Simulation summary

Crystal, Case, Method, Remark, Energy of the transition state relative to the gas-phase reactant [eV]
(CH3)2NNH2* → CH3N(CH2)NH2* + H* on acac-precovered Ru(0001) (2.5 acac/nm²), "1.59 nm² cell, acac: acetylacetonate", RPBE//rev-vdW-DF2, any barrier to entering the layer is left out, 0.80